Simulation summary

DFT-HSE06 run on bixbyite In2O3 (Ia-3), N on O's site next to a vacancy of In, in its lowest form at each charge (remark: not checked against measurements) finished: lowest principal value of the force dipole tensor at defect charge q = +4, Fermi level at the top of the valence band (positive when it dilates the crystal) = 8.5 eV, elastic dipole P_mid (intermediate eigenvalue, positive for outward expansion of the crystal), charge +4, EF = VBM = 15.4 eV, largest elastic dipole eigenvalue at charge +4, Fermi energy at the valence-band maximum (positive if the lattice expands) = 19.2 eV
rev-vdW-DF2 with HSE06 band edges run on zinc-blende indium arsenide (No. 216), niobium dopant on an indium site (Nb_In), each chemical potential set to the energy per atom of the pure element (remark: not checked against measurements) finished: formation energy ΔEf with the Fermi level at the center of the bandgap = 1.06 eV, most stable charge state with the Fermi level at midgap = 2 e
ωB97M-V/SMD//B3LYP-D4 run on HF-mediated Si–O bond cleavage of Si(OH)3-OH in water, 1 further explicit water, etchant at 1 mol/L, an alternative to the lowest path found, associative path (remark: this method missed its lab check) finished: Gibbs energy of activation at 25 °C taken as the largest increase from the reactants or any preceding minimum = 79.0 kJ/mol
LAK + defect scattering theory run on Cu (Fm-3m), Ag on Cu's site finished: residual resistivity per atomic percent in the dilute limit = 0.110 μΩ cm per at.%
ωB97X-D3(BJ) run on gaseous MoO2(cyclo[NSiH2NHSiH2])Br finished: μ = 5.17 D
DFT-PBEsol run on Y-doped anatase TiO2 with 2 Y on the Ti sublattice and 2 H at interstitial sites per 8 f.u., lowest-energy arrangement identified, zero stress, space group P1, ideal anatase setting with a ≤ b, monodomain, clamped (constant-strain) response at 0 K (remark: the same calculation in r2SCAN+rVV10 missed its lab check; the anatase cell is partly reconstructed) finished: minimum principal static relative permittivity = 31.6, intermediate principal static relative permittivity = 45.3, max. principal static k-value = 53.7
r2SCAN+rVV10 run on t-Hf0.5Zr0.5O2 (112) slab in vacuum (P42/nmc, 8 cation layers), indexed with a = 3.6 Å, b = 3.6 Å, c = 5.2 Å, Hf and Zr on alternating planes, each surface with 3 NH in place of O per 37 Å² (remark: not checked against measurements; sensitive to the arrangement of H; the k-mesh can miss a band edge) finished: Eea relative to the bulk conduction-band edge (mean of both sides) = 0.76 eV
HSE06 on r2SCAN geometries run on GaAs (F-43m) at a substitutional Sn doping level of 8.1×10²⁰ cm⁻³ (Ga-site dopant fraction x = 3.7%), neutral dopants on a regular lattice, r2SCAN cell of the dopant-free crystal, SOC off (remark: this method missed its lab check) finished: calculated dopant-induced band-gap change ΔEg between host-derived band edges = -0.087 eV
ωB97M-V/SMD//B3LYP-D4 with 12 explicit outer waters plus a DLPNO-CCSD(T) correction found without them run on the aqueous equilibrium [MoO3(H3SiO4)]⁻ ⇌ [MoO3(H2SiO4)]²⁻ + H⁺, ligand, in any protonation state: silicate (remark: the same calculation in ωB97M-V/SMD missed its lab check; the method's mean absolute error on like measurements is 1.9 log units) finished: pK_a at 25 °C = 12.1
DFT-r2SCAN run on amorphous InGaZnO4, In atom (neighbours O at 2.07, 2.11, 2.12, 2.15 and 2.24 Å; nearest metal Zn at 3.02 Å; 4.77 Å from the defect) at an O vacancy (charge +1; the missing O was bonded to 1 In and 3 Ga; nearest metals Ga at 2.0 Å, Ga at 2.3 Å, Ga at 2.4 Å, In at 2.5 Å and Ga at 3.7 Å) (remark: a learned potential made the glass; it may ionize in a larger cell; this form is never the stable one in HSE06) finished: s contribution to the local spin moment in the PAW sphere = 0.010 electrons, p component of the local spin magnetization in the PAW sphere = 0.002 electrons, d component of the site-projected spin magnetisation (PAW sphere) = 0.000 electrons
RPBE//rev-vdW-DF2 run on HCO(ads) → CO(ads) + H(ads) on RhAl(110) with mixed Al/Rh termination (remark: not checked against measurements) finished: energy change of the surface reaction, each species adsorbed on its own = -1.11 eV
ωB97X-D3(BJ) run on gaseous RuCp(CO), name: carbonyl(cyclopentadienyl)ruthenium finished: distance from the Ru centre to the nearest ligand C atom = 1.871 Å, largest Ru–C separation between centre and ligand = 2.240 Å, C–Ru–Cp(centroid) angle = 128 deg
LAK on r2SCAN geometries run on amorphous oxide of In and Zn in the atomic ratio 1:3, Zn atom (bonded to 4 O at 1.96 to 2.01 Å), defect-free quenched configuration #3 (remark: such values missed their lab check; a learned potential made the glass) finished: C_Q(⁶⁷Zn) = 9.0 MHz
scalar-relativistic r2SCAN run on single gas-phase pair of neutral He and Cu atoms, lowest unrestricted SCF solution located finished: total spin squared ⟨S²⟩ at an interatomic distance of 2 Å = 0.75, total spin squared ⟨S²⟩ at an interatomic distance of 2.2 Å = 0.75, total spin squared ⟨S²⟩ at an interatomic distance of 2.4 Å = 0.75, total spin squared ⟨S²⟩ at an interatomic distance of 2.6 Å = 0.75, total spin squared ⟨S²⟩ at an interatomic distance of 2.8 Å = 0.75
DFT-r2SCAN run on regular Si-O bond near the interface of SiO2 on Si0.75Ge0.25(001) strained to Si, 0.6 Å into the Si0.75Ge0.25 from interface 1, total charge 0, reaction: Si-O + H2 → Si-H + H-O (remark: one path at one site in one model; not checked against measurements) finished: transition-state energy relative to the isolated neutral site and gas-phase H2 = 2.57 eV, energy of the final state with respect to the neutral site plus free H2 = 1.97 eV
r2SCAN+rVV10 run on fluorine-passivated Si(100)-2×1 surface with one fluorine atom on each dimer atom, etch step (*Ge)(*Si)(*SiF)SiF + HF(g) → (*Si)(*SiF)SiF2 + *GeH (HF breaking the Si-Ge back bond; Ge in place of one of the site's Si neighbours), cell area 1.18 nm² finished: final-state length of the newly formed Si–F bond = 1.59 Å, final-state length of the newly formed Ge–H bond = 1.54 Å